Crystal & Theory & E_f [eV per atom] \\
\hline
zinc-blende MnN & OFR2 & -0.5 \\